α-VIr (space group Cmmm) / optB88-vdW / energy of formation: -0.56 eV per atom